Li$_{2}$BaGeO$_{4}$ (I$\bar{4}$2m, #121), (100) slab, 8.1 Å film by BEEF-vdW => electron affinity χ 3.41 eV
copper germanium sulfide (Cmc2$_{1}$, #36), (100) slab, 11.0 Å film by r²SCAN => electron affinity χ 4.08 eV
GaAlS2Se (Cm), (010) surface, 7.5 Å film by WC => electron affinity χ 3.68 eV
ZrTiO4 (P-421m), (100) surface, 4.7 Å film by HSE12 => electron affinity χ 3.39 eV
In$_{2}$F$_{3}$ (C2/m, #12), (010) slab, 6.5 Å film by AM05 => electron affinity χ 4.01 eV
SnHgSe$_{2}$ (R3m, #160), atomically thin sheet, 2 layers by LDA (remark: doubtful) => electron affinity χ 4.58 eV
rubidium hafnium chloride, (10$\bar{1}$1)-oriented film, about 12 Å thick ({111} on the underlying cubic axes), with Cs for the outermost Rb by PBEsol => electron affinity χ 2.53 eV
ordered CdSe$_{0.8}$Te$_{0.2}$ (I$\bar{4}$, #82), (100) slab, 19.5 Å film by HSE03 => electron affinity χ 4.71 eV
ScTe4 (P4/mcc), (100) surface, 12.6 Å film by r²SCAN => electron affinity χ 4.67 eV
Fr2ThI6 (P-3m1), (10-10) surface, 7.3 Å film by PBEsol => electron affinity χ 2.37 eV
Li$_{4}$ZnN$_{2}$ (R$\bar{3}$m, #166), (11$\bar{2}$0) slab, 9.0 Å film by HSE06 => electron affinity χ 2.19 eV
SrCF (C2/m, #12), (010) slab, 10.2 Å film by HSEsol => electron affinity χ 0.84 eV
Sn2GeSiO8 (Imm2), (100) surface, 9.7 Å film by WC => electron affinity χ 5.84 eV
ordered CdS$_{0.8}$Se$_{0.2}$ (R$\bar{3}$m, #166), (11$\bar{2}$0) slab, 3.8 Å film by HSE06 => electron affinity χ 4.01 eV
Cd$_{4}$ZnS$_{3}$Se$_{2}$ (Cm, #8), (010) slab, 4.1 Å film by BEEF-vdW => electron affinity χ 4.05 eV
zinc tungstate (P2$_{1}$/c, #14), (001) slab, 10.3 Å film by r2SCAN+rVV10 => electron affinity χ 4.94 eV
MgHfPt$_{2}$Bi$_{2}$ (I$\bar{4}$2d, #122), (110) slab, 4.6 Å film by r²SCAN => electron affinity χ 3.82 eV
barium hexafluorotitanate (R$\bar{3}$m, #166), (11$\bar{2}$0) slab, 3.7 Å film by vdW-DF-cx => electron affinity χ 3.69 eV
BaCoO$_{2}$ (P3$_{1}$21, #152), (10$\bar{1}$0) slab, 6.6 Å film by PBEsol+U+SOC => electron affinity χ 1.97 eV
SrVO$_{3}$ (P2$_{1}$/m, #11), (010) slab, 5.9 Å film by r2SCAN+D3(BJ)-ATM => electron affinity χ 2.06 eV
CdHg$_{4}$SSe$_{4}$ (I$\bar{4}$m2, #119), (100) slab, 8.6 Å film by r²SCAN => electron affinity χ 4.70 eV
α-sodium monouranate, (100) slab, 5.7 Å film by r²SCAN => electron affinity χ 3.42 eV
KCuTe (P6$_{3}$/mmc, #194), (11$\bar{2}$0) slab, 4.4 Å film by HSE06 => electron affinity χ 1.82 eV
antiferroelectric potassium cyanide, (001) slab, 21.1 Å film by LDA => electron affinity χ 2.31 eV
ordered In$_{0.5}$Al$_{0.5}$Cl$_{3}$, S incorporated on the Cl sublattice in a sheet, 1 in 24 by HISS (remark: doubtful) => electron affinity χ 5.59 eV
Sn$_{2}$PtS$_{5}$Se, neutral missing Sn atom (next to 5 S and 1 Se) in a sheet, 27-atom cell by LDA => electron affinity χ 5.74 eV
CaPS$_{3}$ (R$\bar{3}$, #148), atomically thin sheet, 2 layers by rVV10 => electron affinity χ 4.19 eV
ordered AlP$_{0.5}$Sb$_{0.5}$ (I$\bar{4}$2d, #122), (110) slab, 4.1 Å film by BEEF-vdW => electron affinity χ 3.82 eV
Ga5P3As2 (Imm2), (100) surface, 5.9 Å film by LDA+SOC => electron affinity χ 5.13 eV
NiBi$_{2}$ (Pa$\bar{3}$, #205), (110) slab, 4.6 Å film by HSE06 (remark: doubtful) => electron affinity χ 4.07 eV
ordered Cd$_{0.25}$Zn$_{0.75}$Te (Cm, #8), (010) slab, 8.7 Å film by r²SCAN => electron affinity χ 3.31 eV
Li2BaSrSb2 (P-3m1), (11-20) surface, 4.8 Å film by TASK => electron affinity χ 0.71 eV